Computed values

## amorphous Ti₃₅Si₂₂N₄₃, spin-degenerate, interatomic distances up to the covalent bond length sum r_A + r_B plus 0.45 Å
r2SCAN meta-GGA results
remark: a learned potential made the glass
mean number of Si neighbors around Ti: 2.64
mean number of titanium atoms coordinating each Ti atom: 6.72